DFT results

Q: What does rev-vdW-DF2 give for an antiparallel bilayer of MoS2 in AbA CbC stacking (sites labeled bottom to top, uppercase for anions and lowercase for cations) (remark: not checked against measurements)?
A: The interlayer C-mode frequency (rigid-layer approximation) is 17.4 1/cm and the rigid-layer breathing mode frequency is 34.1 1/cm.

Task: estimate the harmonic transition-state theory on optB88-vdW//rev-vdW-DF2 result for the reaction Mo(acac)2* → Mo(acac)* + acac* on Mo(110) (acac: acetylacetonate) (remark: the same calculation in rev-vdW-DF2 missed its lab check on barriers; only an estimate, as no saddle converged).
Answer: log10 of the forward rate coefficient in s⁻¹ at 200 °C -5.3, log10 of the forward rate coefficient in s⁻¹ at 300 °C -2.0, log10 of the forward rate coefficient in s⁻¹ at 400 °C 0.3 and 300 °C reverse rate constant per site at unit coverages, log10(k/s⁻¹) -0.8

Task: estimate the PBE0-D3(BJ)/SMD//B3LYP-D4 result for aqueous ring-opening hydrolysis of Si(NH2)2NH(SiH2NH) (a cluster representing silicon nitride) via H3PO4-assisted Si–N cleavage at Si(NH2)2-NH (3 extra explicit H2O, [etchant] = 1 M, associative pathway) (remark: this method missed its lab check; the change with temperature is unreliable; probably overstates the barrier, as another protonated group would leave first; another path, with a much lower barrier, may be taken instead; ωB97M-V's Si-N barriers are far below those from measured etch rates).
Answer: log10 of the Eyring rate constant per bond (s⁻¹) at 80 °C and 1 M etchant 0.4 and log10 of the Eyring rate constant per bond (s⁻¹) at 160 °C and 1 M etchant 2.7

Q: What does DFT (r2SCAN) give for a Zn atom (bonded to 4 O; 3.55 Å from the defect) at an O vacancy (charge +2; the missing O was bonded to 2 In, 1 Ga and 1 Zn; nearest metals Zn at 2.2 Å, In at 2.5 Å, In at 2.6 Å, Ga at 3.0 Å and Ga at 3.3 Å) in InGaZnO4 (amorphous, low density, 5.53 g/cm³) (remark: not checked against measurements; a learned potential made the glass; includes a lasting rearrangement of the glass; without the cell's charged background, about 0.2 eV higher per unit of positive charge; with the core hole its sign may differ)?
A: The initial-state Zn 1s core-level shift (CLS) from the mean Zn binding energy in the defect-free film is 0.04 eV and the Zn 1s binding energy shift in the initial-state approximation, relative to the same atom without the defect is 0.06 eV.

Task: estimate the harmonic transition-state theory on r2SCAN+rVV10//rev-vdW-DF2 result for the reaction SiBrCl2* → SiCl2* + Br* on Si-terminated hexagonal MoSi2(10-11) (remark: the same calculation in rev-vdW-DF2 missed its lab check on barriers; the surface itself rearranges).
Answer: log10 of the forward rate coefficient in s⁻¹ at 200 °C 12.3, log10 of the forward rate coefficient in s⁻¹ at 300 °C 12.4, log10 of the forward rate coefficient in s⁻¹ at 400 °C 12.5 and 300 °C reverse rate constant per site at unit coverages, log10(k/s⁻¹) 3.0

Task: estimate the HSE06 on r2SCAN+rVV10 geometries result for a freestanding ZrO2 membrane with (010) faces and 6 cation layers, derived from the polar oIII polymorph (Pca2_1) (polar c direction, ε∥ = -3% (biaxial), both faces bare) (remark: not checked against measurements).
Answer: surface energy (mean of both faces, relative to the equally strained crystal) 1.7 J/m², energy relative to the unstrained bulk monoclinic (P21/c) phase 593.2 meV per cation, bulk energy difference ΔE (equally strained parent crystal minus unstrained monoclinic P21/c) 137.8 meV per cation and magnitude of the vacuum-level offset between the two faces 0.05 eV

Q: What does rev-vdW-DF2 on r2SCAN+rVV10 geometries give for one Ir atom on free-standing monolayer 1H-MoS2 with one S vacancy in the upper face (remark: the same calculation in r2SCAN+rVV10 missed its lab check)?
A: The adsorption energy at the most stable site, relative to the isolated atom (positive = bound) is 5.62 eV, the transition-state energy for penetration relative to the free atom is -1.39 eV, the energy of the most strongly bound site measured from the adatom state on the pristine sheet is -2.17 eV and the transition-state energy for passing through the sheet, relative to an adatom on the pristine sheet is 2.06 eV.

Task: estimate the rev-vdW-DF2 result for H loss from H2O* to give OH* and H* on the Si-terminated (111) facet of CoSi2 already carrying 16.1 Si adatoms per nm² (surface cell area 1.12 nm²) (remark: this method missed its lab check on clean surfaces' barriers; it binds differently on the clean surface).
Answer: ΔΔE_TS (covered − clean, each vs. gas phase) 0.07 eV

Q: What does r2SCAN on r2SCAN+rVV10 geometries give for the reaction Si-C + H2O → Si-OH + H-C of one molecule with one Si-C bond in a-SiCN:H with 39 at.% H (modeled as Si36N22C28H54) (minimum from a search over such bonds) (remark: the same calculation in r2SCAN+rVV10 missed its lab check on reaction energies; the glass is a bond-switching model)?
A: The ΔEr with respect to the isolated gas molecule and the empty glass host (exothermic if < 0) is -2.01 eV.

Q: What does rev-vdW-DF2 give for the elementary step CCC(C)CCHC(C)O* + * → CCC(C)CCHCO* + C* on Ru(10-11) (remark: this method missed its lab check)?
A: The forward activation barrier from the adsorbed reactant is 0.87 eV.

Task: estimate the r2SCAN+rVV10 result for free-standing monolayer 1H-MoS2 with a 21.8°, S-S-bonded 5-7 tilt boundary and one adsorbed Pt atom (where the adatom comes to rest) (remark: this method missed its lab check).
Answer: vertical distance from the sheet midplane 1.17 angstrom

Q: What does HSE06 on r2SCAN geometries give for a Zn atom (bonded to 4 O; 3.52 Å from the defect) at interstitial H (charge -1; as a hydroxyl; nearest metals Zn at 2.5 Å, Zn at 2.6 Å, Ga at 2.9 Å, In at 3.4 Å and Ga at 3.5 Å) in amorphous 1:1:2 indium-gallium-zinc oxide (remark: such values missed their lab check; a learned potential made the glass; metals trap two of the electrons, and in HSE06 such forms are almost never as stable as charge +1)?
A: The electric quadrupole interaction constant C_Q(⁶⁷Zn) is -14.5 MHz.

Q: What does LAK on r2SCAN geometries give for an In atom (bonded to 6 O at 2.08 to 2.41 Å) in amorphous In-Ga-Zn oxide (In:Ga:Zn = 2:1:3) (defect-free, quenched sample 1) (remark: such values missed their lab check, which had only other elements; a learned potential made the glass)?
A: The ¹¹⁵In nuclear quadrupole coupling constant (C_Q) is -255 MHz.

Q: What does RPBE at r2SCAN's lattice give for a carbon–oxygen defect pair (C_Al–O_i) in corundum (aluminum oxide) (charge -3, C1 symmetry, local vibrational mode: the 2nd highest of 3, mainly a stretch of O-C) (remark: its lab check passed, but had no case like this)?
A: The harmonic frequency ω is 1527 1/cm.

Task: estimate the DFT (PBEsol) result for polar orthorhombic (Pca21) ZrO2 with Ti on 6.25% of the cation sites (ε = +1% (biaxial), (111) film, Zr30Ti2O64 SQS supercell, uniform P reversal, spacer and polar layers trading places) (remark: the same calculation in r2SCAN+rVV10 missed its lab check; real films switch at far lower fields).
Answer: homogeneous-switching coercive field from the path's steepest slope, forward 8.8 MV/cm and Ec (intrinsic, max. path slope, backward) 8.5 MV/cm

Task: estimate the r2SCAN+rVV10 result for amorphous HfO2 with 6.7 OH per nm², after replacing 3.3 OH per nm² by Br (1.20 nm² cell) (remark: a rebuilt layer, which a real surface needn't reach; one patch of a glass that a learned potential made).
Answer: total number of ruptured back bonds in the cell 1

Task: estimate the optB88-vdW//rev-vdW-DF2 result for the reaction Al(CH3)(Cp)* → Al(Cp)* + CH3* on Al-terminated θ-CuAl2(001) (remark: this method puts whole depositions too far uphill; a bond is so stretched that an adsorbate may be little more than its pieces).
Answer: reaction energy for separately adsorbed reactants and products 0.06 eV

Q: What does r2SCAN+rVV10 give for the reaction Ru(EtCp)2 → C14H17Ru* + H* (by C-H scission; Ru(EtCp)2 = bis(ethylcyclopentadienyl)ruthenium) on clean tungsten (110) surface (1.13 nm² supercell) (remark: this method missed its lab check on barriers; crowded by its periodic images)?
A: The ETS − E(separated reactants) is -4.02 eV.

Task: estimate the r2SCAN+rVV10 on rescaled PBEsol geometries result for the step along [011] on the Al-ended (100) surface of NiAl (Pm-3m) (unreconstructed, one layer high, from the vicinal (2 -1 1) surface with terraces 4.0 Å wide, lowest-energy edge termination in PBEsol at midway chemical potentials, whose least coordinated atom is Al with 6 neighbours, stoichiometric) (remark: this method missed its lab check).
Answer: formation energy per step-edge period 521 meV and step line energy 129.0 meV/Å

Task: estimate the LAK ΔSCF on r2SCAN geometries result for a Ga atom (with a share of the trapped electrons; neighbours O at 1.90, 1.91 and 1.98 Å; nearest metal Ga at 2.67 Å; 1.31 Å from the defect) at an O vacancy (charge 0; the missing O was bonded to 1 In and 2 Ga; nearest metals Ga at 1.3 Å, Ga at 1.7 Å, In at 2.5 Å, Ga at 3.1 Å and Ga at 3.4 Å) in amorphous 1:4:1 indium-gallium-zinc oxide (remark: not checked against measurements; a learned potential made the glass).
Answer: Ga 2p core-level binding energy shift relative to the Ga average in the defect-free film -0.04 eV

Q: What does r2SCAN on HSE06 geometries give for a vanadium interstitial defect in silicon (charge +1, spin 2, about D2d symmetry, nucleus: Si with 4 Si at 2.35 to 2.36 Å, 5.95 Å from the atom with the most spin, mean of 8 alike) (remark: the ground state is unsure; the isotropic part lacks core polarization)?
A: The isotropic part of the ²⁹Si hyperfine tensor is -3.75 MHz and the anisotropic HF interaction constant b for ²⁹Si (defined by A∥ = a + 2b) is -0.20 MHz.

Q: What does DFT (r2SCAN) give for an In atom (bonded to 6 O; 2.62 Å from the defect) at interstitial H (charge -1; as H on metal; nearest metals Zn at 1.7 Å, Ga at 1.8 Å, In at 2.6 Å, Ga at 3.2 Å and Zn at 3.2 Å) in amorphous In-Ga-Zn oxide (In:Ga:Zn = 3:1:2) (remark: such values missed their lab check, which had only other elements; a learned potential made the glass; usually not the lowest form at this charge)?
A: The ¹¹⁵In nuclear quadrupole coupling constant (C_Q) is -196 MHz and the asymmetry parameter η of the electric field gradient tensor is 0.21.

Task: estimate the DD-PBE0 result for oxygen interstitial (O_i) in amorphous Ga-Zn oxide with Ga:Zn = 2:1 (where the defect of charge 0 is a peroxide species, first O coordinated to Ga at 1.90 Å and Zn at 2.15 and 2.31 Å, second to Zn at 2.01 and 2.04 Å) (remark: a learned potential made the glass; not checked against measurements, and a related check on crystals missed; a single hole may be bound too weakly; one site in one model).
Answer: effective U parameter (correlation energy) -0.21 eV

Task: estimate the r2SCAN+rVV10 result for the reaction Sn (second layer) + Si (top layer) → Sn (top layer) + Si (second layer) (direct exchange between the top two layers; the two bonded atoms swap places directly, with no adatom or vacancy to help) on Si(001)-(2×1):H at an in-plane strain of −3.0% (2.22 nm² surface cell) (remark: not checked against measurements).
Answer: ΔrE -0.08 eV

Q: What does hybrid DFT (HSE06) give for a carbon–hydrogen defect pair (C_Si–H_i) in 4H-silicon carbide (P63mc, hexagonal) (4H polytype, charge 0, spin 1/2, on the hexagonal site of Si, about Cs symmetry, nucleus: Si with 4 C at 1.88 to 1.94 Å, 3.05 Å from the atom with the most spin, mean of 2 alike) (remark: the isotropic part lacks core polarization)?
A: The smallest-magnitude principal value of the ²⁹Si hyperfine tensor is -20.5 MHz, the ²⁹Si principal hyperfine coupling constant (intermediate in magnitude) is -21.3 MHz and the silicon-29 hyperfine interaction along the principal axis of strongest coupling is -25.9 MHz.

Task: estimate the RPBE//rev-vdW-DF2 result for cyclo[SiSiSi]* on Rh(111) (remark: the same calculation in rev-vdW-DF2 missed its lab check; an adsorbate's atoms are at most weakly bonded to each other).
Answer: E_f (vs. SiH4(g), H2(g)) -3.19 eV

Task: estimate the r2SCAN + spin-orbit coupling result for Cs2In3 (I4/mmm) (r2SCAN structure) (remark: its Fermi surface is small, so slight doping could change this greatly; it has a gap, or nearly one, in some functional, so may be no metal).
Answer: areal ballistic conductance for transport normal to the (001) plane 0.00225 ×10¹⁵ S/m², areal ballistic conductance for transport normal to the (100) plane 0.00926 ×10¹⁵ S/m², areal ballistic conductance for transport normal to the (110) plane 0.00871 ×10¹⁵ S/m², areal ballistic conductance for transport normal to the (101) plane 0.00860 ×10¹⁵ S/m² and areal ballistic conductance for transport normal to the (111) plane 0.00840 ×10¹⁵ S/m²

Task: estimate the detailed balance with unit sticking on RPBE//rev-vdW-DF2 result for O3 adsorbed on the Ir(211) surface (remark: the same calculation in rev-vdW-DF2 missed its lab check on binding energies; a stray imaginary mode, so a lower structure may lie near; some starts fell apart, so it may be short-lived).
Answer: log10 k_des(200 °C) in s⁻¹ -15.2, log10 k_des(300 °C) in s⁻¹ -9.9 and log10 k_des(400 °C) in s⁻¹ -6.2

Task: estimate the r2SCAN+rVV10 result for the removal of one surface atom as Pd(g) on Pd(111) surface carrying 22.9 adsorbed hydrogen atoms per nm², with no termination before adsorption (0.79 nm² surface cell) (remark: not checked against measurements; an upper bound; its electronic state is in doubt; r2SCAN+rVV10's magnetism here may be an artefact).
Answer: E_rem, lowest value among the sites found, any ligands sourced from the surface 5.78 eV

Q: What does r2SCAN molecular dynamics give for the O PKA in magnesium oxide (Fm-3m, cubic) (one simulation of a primary knock-on atom with 6 bonds to magnesium, 0 K cell of 184 atoms, launched with 67.5 eV roughly 3° off [111] and 53° from head-on toward a bonded neighbor, launch line passing 0.2 Å from the magnesium atom 3.6 Å ahead)?
A: The final N_vac(Mg) is 0.00, the final N_vac(O) is 1, the residual misplaced atom count (interstitial, shifted or anti-site) is 2, the number of atoms relocated to another lattice site of their own species is 1 and the distance between the initial and final positions of the primary knock-on atom (PKA) is 2.9 angstrom.

Task: estimate the r2SCAN+rVV10//rev-vdW-DF2 result for the reaction AlH(N(CH3)3)* → Al(N(CH3)3)* + H* on Ni(111) (remark: the same calculation in rev-vdW-DF2 missed its lab check).
Answer: forward activation barrier from the adsorbed reactant 0.03 eV

Q: What does r2SCAN ΔSCF on r2SCAN+rVV10 geometries give for a C atom (bonded to H and 2 C, and to Ta of the surface; C-C 1.40 to 1.43 Å, C-surface Ta 2.74 Å) of intact adsorbed aniline on clean, distorted cubic TaN(100) surface (coverage 0.65 × 10¹⁴ cm⁻²) (remark: not checked against measurements; the thin slab distorts; the surface is metastable, as it has a lower form; the slab is probably too thin, so it may be 0.4 eV off)?
A: The C 1s core-level shift relative to C bonded to H and 2 C in gas-phase aniline (heavy-atom neighbors at 1.39 and 1.39 Å), with the work function of the adsorbate-free surface added is -1.81 eV, the initial-state part of the C 1s shift (relative to C bonded to H and 2 C in gaseous aniline, 1.39 and 1.39 Å from its heavy neighbours, after adding the adsorbate-free surface's work function) is 1.06 eV and the final-state (screening) part of the C 1s shift (relative to C bonded to H and 2 C in gaseous aniline, 1.39 and 1.39 Å from its heavy neighbours, after adding the adsorbate-free surface's work function) is -2.87 eV.